Calculated properties

At the r2SCAN with half a core hole level, an O atom (neighbours Ga at 1.81 Å (which has 4 O), Ga at 1.82 Å (5 O), Ga at 2.09 Å (6 O)) in Ga2O3 in the amorphous phase (pristine structure from quench run 8, 1 eV line broadening, absolute energy scale set by the measured peak of ZnO) (remark: such values missed their lab check; a learned potential made the glass) shows an onset of the O K-edge absorption (where the cross-section reaches 0.25 Mb) of 532.56 eV, a centroid of the O K-edge absorption (over 528 to 548 eV) of 539.56 eV, a peak energy of the O K-edge absorption (1st of 3 peaks) of 535.0 eV, a peak energy of the O K-edge absorption (2nd of 3 peaks) of 538.9 eV and a peak energy of the O K-edge absorption (3rd of 3 peaks) of 543.4 eV.
At the DFT-HSE06 level, a complex of a magnesium dopant on a zirconium site and a tantalum dopant on a zirconium site in monoclinic ZrO2 (charge -2, spin 1/2, about C1 symmetry, nucleus: Zr with 7 O at 1.98 to 2.37 Å, 3.87 Å from the atom with the most spin) (remark: not checked against measurements) shows a quadrupole coupling eQVzz/h of ⁹¹Zr of -31.3 MHz and a field-gradient asymmetry η of 0.30.
According to RPBE//rev-vdW-DF2, (CH3)3CNH2 on CH2CHCH2-precovered Ir(111) (2.9 CH2CHCH2/nm²) (periodic surface cell of 1.03 square nanometres) (remark: the same calculation in rev-vdW-DF2 missed its lab check on clean surfaces) has an adsorption energy (negative if bound) of 0.79 eV and a change in adsorption energy from the clean surface (positive if weaker) of 1.21 eV.
At the BEEF-vdW on rev-vdW-DF2 geometries level, an ordered monolayer of the aminosilane C16H37NSi (O-H* + R-SiMe2(NMe2) → O-SiMe2R* + HNMe2, R = dodecyl) on hydroxylated wurtzite ZnO(0001), with 5.6 bridging OH per nm² (2.77 molecules per nm², 1 per cell) (remark: not checked against measurements; the polar slab has an unscreened field) shows a reaction energy per molecule (from the uncoated surface and the gas, negative if favourable) of -1.50 eV.
At the DFT-r2SCAN level, a Zn atom (bonded to 4 O; 3.41 Å from the defect) at interstitial H (charge +1; as a hydroxyl; nearest metals Ga at 2.4 Å, Ga at 2.5 Å, Zn at 2.8 Å, Zn at 2.8 Å and Ga at 3.0 Å) in a-GaZnO (Ga:Zn = 1:1) (remark: such values missed their lab check; a learned potential made the glass) shows a quadrupole coupling C_Q of ⁶⁷Zn of 17.3 MHz and a field-gradient asymmetry η of 0.51.
According to transition-state theory on r2SCAN+rVV10, the reaction Al-N-H* + BCl3 → Al-N-BCl2* + HCl (next cycle's ligand exchange; following N-H* + AlMe3 → N-AlMe2* + CH4 and then N-AlMe2* + NH3 → N-AlMe(NH2)* + CH4 and then N-AlMe(NH2)* + NH3 → N-Al(NH2)2* + CH4; the grafted Al is bonded to one N and two NH2 of the surface) on (0001) face of β-Si3N4 bearing 6.0 NH2 and 6.0 NH per 100 Å² (computational cell spanning 1.50 nm^2) (remark: this method missed its lab check on barriers; the products lie above the transition state) has a log10 of the rate constant of crossing the barrier in s⁻¹ (from the adsorbed state, 100 °C) of 3.0, a log10 of the rate constant of crossing the barrier in s⁻¹ (from the adsorbed state, 200 °C) of 5.1, a log10 of the rate constant of crossing the barrier in s⁻¹ (from the adsorbed state, 300 °C) of 6.5 and a log10 of the rate constant of crossing the barrier in s⁻¹ (from the adsorbed state, 400 °C) of 7.4.
At the RPBE level, 3-atom Mn nucleus on a Cu(100) substrate (most stable cluster geometry obtained, surface reaction not included) (remark: the same calculation in r2SCAN+rVV10 missed its lab check) shows a binding energy per atom against isolated adatoms (positive if bound) of 0.26 eV, an energy to detach one atom as an isolated adatom of 0.41 eV and a binding energy per atom against free atoms (positive if bound) of 2.41 eV.
According to PBEsol on r2SCAN geometries, lithium interstitial in amorphous Ta50N32O18 (inserted into the largest voids, then relaxed, average over sites) (remark: the same calculation in r2SCAN missed its lab check; a learned potential made the glass; the glass settled further at some sites; single hops understate the barrier to diffusion) has a barrier of the easiest single hop of 1.48 eV and a solution energy at the easiest hop's saddle (against bulk Li) of 0.12 eV.
According to LAK with a full core hole on r2SCAN geometries, an O atom (neighbours Ga at 1.81 Å (which has 4 O), Zn at 1.95 Å (4 O), In at 2.19 Å (6 O)) in amorphous In-Ga-Zn oxide (In:Ga:Zn = 1:2:1) (defect-free, quenched sample 7, 1 eV broadening, energy scale calibrated to ZnO's measured peak) (remark: such values missed their lab check; a learned potential made the glass) has an onset of the O K-edge absorption (where the cross-section reaches 0.25 Mb) of 532.13 eV, a centroid of the O K-edge absorption (over 528 to 548 eV) of 538.33 eV, a peak energy of the O K-edge absorption (1st of 4 peaks) of 533.8 eV, a peak energy of the O K-edge absorption (2nd of 4 peaks) of 537.6 eV, a peak energy of the O K-edge absorption (3rd of 4 peaks) of 542.7 eV and a peak energy of the O K-edge absorption (4th of 4 peaks) of 545.0 eV.
At the r2SCAN on HSE06 geometries level, Te on P's site next to a vacancy of Ga in zinc-blende GaP (space group F-43m) (charge -1, spin 1/2, about Cs symmetry, nucleus: P with 4 Ga at 2.36 to 2.38 Å, 3.79 Å from the atom with the most spin, mean of 2 alike) shows a net spin on the atom (in its Voronoi cell) of 0.046 electrons.
At the transition-state theory with Eckart tunneling on ωB97M-V//ωB97X-D3(BJ) level, the gas-phase oxygen atom transfer reaction RuH2(PF3)3 + N2O → RuH2(O)(PF3)3 + N2 (remark: this method missed its lab check on rates; needs a change of spin, so may be far slower; a far lower saddle may exist) shows a log10 of the reaction probability per collision (100 °C, singlet path, high-pressure limit) of -20.0, a log10 of the reaction probability per collision (200 °C, singlet path, high-pressure limit) of -16.6, a log10 of the reaction probability per collision (300 °C, singlet path, high-pressure limit) of -14.3 and a log10 of the reaction probability per collision (400 °C, singlet path, high-pressure limit) of -12.7.
At the HSE06 ΔSCF on r2SCAN+rVV10 geometries level, a C atom (in a molecule with no bond to the surface; bonded to 2 H, C and Si) of intact adsorbed (3-aminopropyl)triethoxysilane on hydroxylated (0001) surface of α-Al2O3 with a bridging OH density of 15.3 nm⁻² (adsorption density 0.73 nm⁻²) (remark: not checked against measurements) shows a core-level C 1s binding-energy shift (relative to C bonded to 2 H, C and Si in gaseous APTES) of -0.47 eV.
At the HSE06 on r2SCAN geometries level, V-doped 3C-SiC (F-43m) with 3.12% of the Si sites substituted (1.5×10²¹ cm⁻³) (ordered doping, neutral -42m-symmetry centers, lattice parameters constrained to undoped r2SCAN values, excluding spin-orbit coupling) (remark: not checked against measurements) shows a theoretical band gap of the undoped host of 2.223 eV.
At the DFT-HSE06 level, a platinum dopant on an aluminum site in AlN (charge +2, spin 1/2, about Cs symmetry, nucleus: Al with 4 N at 1.87 to 1.96 Å, 3.25 Å from the atom with the most spin, mean of 2 alike) shows a quadrupole coupling eQVzz/h of ²⁷Al of 5.77 MHz, a field-gradient asymmetry η of 0.48, a net spin on the atom (in its Voronoi cell) of 0.002 electrons, a net s spin on the atom (in its PAW sphere) of 0.001 electrons and a net p spin on the atom (in its PAW sphere) of 0.001 electrons.
At the r2SCAN-D4/SMD//B3LYP-D4 level, the aqueous cleavage of the Si-O bond of Si(OH)3-OH by acid hydrolysis with H3O⁺ (no further explicit waters, etchant at 1 mol/L, associative path) (remark: this method missed its lab check; with so few waters the barrier may be far off) shows a Gibbs energy barrier at 25 °C (largest rise from the reactants or any minimum reached first) of 51.8 kJ/mol and a log10 of the Eyring rate per bond in s⁻¹ (25 °C, 1 mol/L of etchant) of 3.7.
According to DD-RSH-CAM, a cadmium dopant on a niobium site in ζ-Nb2O5 (remark: a further charge may be stable) has a highest stable charge of 2 e and a lowest stable charge of -3 e.
According to LAK on r2SCAN geometries, AlSb (F-43m) with Ge on 1.56% of the Al sites (2.7×10²⁰ cm⁻³) (periodic array of neutral dopants, at the undoped r2SCAN+rVV10 lattice, no spin-orbit coupling) (remark: not checked against measurements) has a magnetic moment per dopant of 0.91 μB, a magnetic moment on Ge of 0.12 μB and a magnetic moment on Ge's neighbors of 0.35 μB.
According to LAK with a full core hole on r2SCAN geometries, an O atom (neighbours Zn at 1.88 Å (which has 3 O), Ga at 1.94 Å (4 O), Zn at 2.04 Å (4 O), Zn at 2.22 Å (4 O); 2.75 Å from the defect) at an O vacancy (charge +2; the missing O was bonded to 4 Zn; nearest metals Zn at 2.1 Å, Zn at 2.6 Å, Zn at 2.8 Å, Zn at 2.9 Å and Ga at 3.5 Å) in a-In–Ga–Zn–O with cation ratio In:Ga:Zn = 1:3:6 (smeared by 1 eV, energy axis anchored to the peak position measured for ZnO) (remark: such values missed their lab check; a learned potential made the glass) has an onset of the O K-edge absorption (where the cross-section reaches 0.25 Mb) of 532.03 eV, a centroid of the O K-edge absorption (over 528 to 548 eV) of 538.38 eV, a peak energy of the O K-edge absorption (1st of 3 peaks) of 534.4 eV, a peak energy of the O K-edge absorption (2nd of 3 peaks) of 537.8 eV and a peak energy of the O K-edge absorption (3rd of 3 peaks) of 544.0 eV.
At the r2SCAN+rVV10 level, the originally bare (010) face of alpha-MoO3 after uptake of 10.8 HBr molecules per square nanometer (in-plane supercell area: 1.29 nm2) (remark: a rebuilt layer, which a real surface needn't reach; from a provisional projection; the slab may be too thin) shows a mean ICOHP of the intact back bonds to Mo before the modification (surface O bonded to 1 H of the added atoms) of -5.22 eV and a mean ICOHP of the intact back bonds to Mo after the modification (surface O bonded to 1 H of the added atoms) of -4.94 eV.
According to ωB97M-V/SMD//B3LYP-D4, the intermediate in the aqueous cleavage of the Si-H bond of SiH2(GeH3)-H (a cluster model of SiGe) by F⁻ with NH4⁺ (3 further explicit waters, etchant at 1 mol/L, its parts already together, associative path; at this point: adduct) has a Si-H Wiberg bond order (bond to the leaving group) of 0.90, an intrinsic atomic orbital charge on the central Si of 0.72 e, an intrinsic atomic orbital charge on the leaving H of -0.19 e and a Si-F Wiberg bond order (new bond) of 0.33.
According to harmonic transition-state theory on rev-vdW-DF2, Mo(PF3)6* → Mo(PF3)5* + PF3* on CO-precovered Mo(110) (8.0 CO/nm²) (periodic surface cell of 1.75 square nanometres) (remark: this method missed its lab check on clean surfaces' barriers; may be too fast, as any rise to the separated fragments isn't counted) has a log10 of the forward rate constant in s⁻¹ (200 °C) of -1.9, a log10 of the forward rate constant in s⁻¹ (300 °C) of 0.8, a log10 of the forward rate constant in s⁻¹ (400 °C) of 2.7 and a log10 of the reaction probability per collision from the gas (300 °C, if the layer doesn't block it) of -12.9.
At the PBE0-D3(BJ)//ωB97X-D3(BJ) level, the product-side complex on the gas-phase ligand-exchange pathway from TiHI3 + SiH4 to TiH2I2 + SiH3I (total electron spin 0) (remark: not checked against measurements) shows an enthalpy at 298 K relative to the separated reactants of 65.0 kJ/mol.
According to TASK, a regular Si-Si bond with 2 added Cl atoms near the SiO2/Si(001) interface, model 2 (z = 1.9 Å into Si, with z = 0 at interface 1) (remark: one site in one model; a metastable level in HSE06; the defect moves or rebonds away from this site; its depth differs with its charge; the same calculation in HSE06 missed its lab check) has a transition level above valence band of Si (0/-1) of 0.95 eV.
According to r2SCAN+rVV10 on rescaled rev-vdW-DF2 geometries, ferromagnetic Co(0001) with subsurface interstitial N (nitrogen overlayer of 4.2 atoms/nm² (2 per cell), most loosely bound atom at its most stable interstitial site within a depth of 2.15 Å, others left adsorbed) (remark: the same calculation in rev-vdW-DF2 missed its lab check on pure metals) has an energy relative to N on the surface of 0.83 eV.
At the HISS level, In on Si's site next to In on Si's site in diamond cubic Si (space group Fd-3m) (net spin 0 μB at charge 0 and 1 μB at charge -1) (remark: such values missed their lab check) shows a relaxation energy (charge 0, from the geometry of charge -1) of 0.20 eV, a Huang Rhys factor (charge 0, from the geometry of charge -1) of 12, an effective phonon energy (charge 0, along the 0/-1 configuration coordinate) of 17 meV, a relaxation energy (charge -1, from the geometry of charge 0) of 0.23 eV, a Huang Rhys factor (charge -1, from the geometry of charge 0) of 11 and an effective phonon energy (charge -1, along the 0/-1 configuration coordinate) of 21 meV.
At the PBE0-D3(BJ)//ωB97X-D3(BJ) level, the gas-phase ion-pair formation e⁻ + As(NMe2) → As⁻ + NMe2⁺ (rearranged) + e⁻ (remark: not checked against measurements; a ground state's spin is unsure) shows a thermochemical threshold energy at 0 K of 7.30 eV.
At the LAK on r2SCAN geometries level, an In atom (with a share of the trapped electrons; neighbours O at 2.14, 2.17, 2.21 and 2.37 Å; nearest metal Ga at 2.63 Å; 2.1 Å from the defect) at an O vacancy holding one H (charge -1; as H on metal; the missing O was bonded to 2 In, 1 Ga and 1 Zn; nearest metals Ga at 1.6 Å, In at 2.1 Å, In at 2.2 Å, Zn at 2.9 Å and Zn at 3.0 Å) in a-In–Ga–Zn–O with cation ratio In:Ga:Zn = 3:2:1 (remark: such values missed their lab check, which had only other elements; a learned potential made the glass; it may ionize in a larger cell; metals trap two of the electrons, and in HSE06 such forms are almost never as stable as charge +1) shows a quadrupole coupling C_Q of ¹¹⁵In of -316 MHz and a field-gradient asymmetry η of 0.41.
At the DFT-r2SCAN level, interstitial H (charge -1) in a-In–Ga–Zn–O with cation ratio In:Ga:Zn = 3:1:1 (remark: not checked against measurements; a learned potential made the glass; without the cell's charged background, about 0.2 eV higher per unit of positive charge; with the core hole its sign may differ; some sites aren't minima in HSE06; some sites include a lasting rearrangement of the glass; most sites probably have a lower form) shows an initial-state O 1s binding-energy shift (averaged over the O within 4 Å of the defect, relative to the same atoms without it, mean over 32 sites) of -0.11 eV, an initial-state O 1s binding-energy shift (averaged over the O within 4 Å of the defect, relative to the same atoms without it, lowest of 32 sites) of -0.27 eV and an initial-state O 1s binding-energy shift (averaged over the O within 4 Å of the defect, relative to the same atoms without it, highest of 32 sites) of 0.01 eV.
According to PBEsol on rescaled RPBE geometries, vacancy-trapped boron in Ni (space group No. 225) (FM spin configuration) (remark: not checked against measurements) has a log10 of the vacancies per host atom needed to trap half of the B (100 °C) of -18.4, a log10 of the vacancies per host atom needed to trap half of the B (400 °C) of -11.1 and a log10 of the vacancies per host atom needed to trap half of the B (800 °C) of -7.7.
At the r2SCAN+rVV10 with PBEsol's Born charges and ε∞ level, TiO2 (anatase, 16 f.u.) with Lu on 1 of the Ti sites and 1 H in interstitial positions (most stable ordering found, relaxed to zero stress, space group Pm, a ≤ b in the parent anatase cell, single domain at 0 K, clamped lattice) (remark: this method missed its lab check) shows a mean static permittivity of 48.1, a static permittivity along a of 63.6, a static permittivity along b of 54.3 and a static permittivity along c of 26.2.
At the r2SCAN+rVV10 level, CHF3 adsorbed on fluorinated rutile SnO2(110), with 4.7 terminal F and 4.7 bridging F per nm² (coverage 0.78 per nm², intact) shows a deformation energy of the surface of 0.01 eV, a deformation energy of the adsorbate of 0.01 eV, an interaction energy of the deformed adsorbate and surface of -0.37 eV, a nonlocal dispersion term of the adsorption energy of -0.16 eV, a zero-point energy change on adsorption of 0.02 eV and a highest harmonic wavenumber of the adsorbate of 3148 cm-1.
At the r2SCAN+rVV10 level, N_1 on clean RuO2(110) (remark: not checked against measurements; the adatom is metastable, as it's lower once it enters or rearranges the surface; the slab's magnetism may be an artefact) shows an adsorption energy from the free atom (negative if bound) of -3.700 eV.